nickel zinc germanide (NiZnGe) [Imma]
functional: PBEsol
lowest optical phonon at the zone centre (negative if imaginary): -85.39 cm⁻¹

Ag3CuIn2 intermetallic [Pm], [001]–[010] shear strain: +1.5%
functional: r2SCAN
lowest optical phonon at the zone centre (negative if imaginary): 56.05 cm⁻¹